First-principles data

crystal	symmetry	case	method	ΔE<sub>sub</sub> [eV]
MnRh<sub>4</sub>NiGa<sub>2</sub>	P4/mmm	Co incorporated on the Ni sublattice, site fraction 1/4	MACE-MPA-0 (machine-learned potential)	0.16